DFT results

Crystal, Symmetry, Method, Remark, Result
Fm-3m Cs2PtCl6(111)/P4/ncc Sr3SiO5(101) heterostructure, -, r2SCAN+rVV10 with HSE06 band edges, -, valence-band offset (Cs2PtCl6 minus Sr3SiO5) -1.43 eV; conduction-band offset (Cs2PtCl6 minus Sr3SiO5) -3.89 eV
"R-3m PtCoO2(0001) on a R-3 MgTiO3(0001) substrate, fit 3", -, r2SCAN+rVV10, -, d_min (film–substrate) 2.08 Å; interface dipole potential step ΔV 2.84 eV
C2/m CoGe(100) on Fm-3m TiN(100), -, r2SCAN+rVV10, -, work of separation 1.94 J m-2; d_min (film–substrate) 1.86 Å; contact potential across the interface 1.92 eV
I4/mcm W2B(101) on a Fm-3m NaI(100) substrate, -, r2SCAN+rVV10, this method failed a lab check: work of separation, work of separation 0.807 J m-2
"junction between PbZrxTi1−xO3 (x = 0.5) and SrSnO3, (001) orientation, at the in-plane lattice constant of SrSnO3", -, a dielectric-dependent hybrid+SOC, -, valence-band offset (PbZr0.5Ti0.5O3 minus SrSnO3) 1.52 eV; calculated E_g(PbZr0.5Ti0.5O3) 3.16 eV; calculated E_g(SrSnO3) 4.28 eV
ZrGe, Pnma, r2SCAN meta-GGA, -, mass per unit volume 7.23 g/cm3; formation energy with respect to competing phases -27 meV per atom; cohesive energy E_c 5.66 eV atom⁻¹; density of states at the Fermi level 0.17 per eV per atom
R-3 YI3(0001) on a Pc Ag2ZnSiS4(010) substrate, -, r2SCAN+rVV10, -, work of separation 0.211 J m-2; d_min (film–substrate) 3.58 Å; interface dipole potential step ΔV -0.211 eV
P63/mmc Dy(0001) on a P63/mmc Hf(0001) substrate, -, r2SCAN+rVV10, -, work of separation 2.99 J m-2; d_min (film–substrate) 3.03 Å; contact potential across the interface -1.26 eV
Fm-3m GeTe(110) on an I4/mcm BaTe2(101) substrate, -, r2SCAN+rVV10, -, work of separation 0.749 J m-2; d_min (film–substrate) 2.71 Å; interface dipole potential step ΔV 0.408 eV
Fm-3m Cu(100)/P-3m1 PtS2(0001) contact, -, r2SCAN+rVV10 with HSE06 band edges, this method failed a lab check: a barrier's change between two metals on one substrate, n-type Schottky barrier 0.502 eV; p-type Schottky barrier 0.697 eV
P21/c La2SiO5(100) on Fm-3m SrO(100), -, r2SCAN+rVV10, -, work of separation 1.15 J m-2; d_min (film–substrate) 2.42 Å; interface dipole potential step ΔV 0.0767 eV
ZrAuGa, "P-6m2, #187", r2SCAN meta-GGA, -, shear modulus μ 70 GPa; Young's modulus E 180 GPa
Pnma Cr3C2(001)/Ima2 Ca2Al2O5(010) contact, -, r2SCAN+rVV10 with HSE06 band edges, this method failed a lab check: a barrier's change between two metals on one substrate, n-type Schottky barrier 1.49 eV; p-type Schottky barrier 3.80 eV
"Im-3m Ta(110) on Fm-3m SrF2(111), fit 3", -, r2SCAN+rVV10 with HSE06 band edges, this method failed a lab check: a barrier's change between two metals on one substrate, n-type Schottky barrier 2.84 eV; p-type Schottky barrier 6.23 eV
P-4m2 Si3Ge(112) [diamond structure (110)]/Pnma La2TiO5(001) heterostructure, -, r2SCAN+rVV10 with HSE06 band edges, -, valence-band offset (Si3Ge minus La2TiO5) 3.28 eV; conduction-band offset (Si3Ge minus La2TiO5) -0.992 eV
In0.3125Ga0.6875Sb/In0.6875Al0.3125Sb on In0.25Al0.75Sb(001), -, HSE06+SOC, -, conduction-band offset (In0.6875Al0.3125Sb minus In0.3125Ga0.6875Sb) 0.391 eV; valence-band offset (In0.3125Ga0.6875Sb minus In0.6875Al0.3125Sb) 0.0437 eV; calculated E_g(In0.3125Ga0.6875Sb) 0.255 eV; calculated E_g(In0.6875Al0.3125Sb) 0.690 eV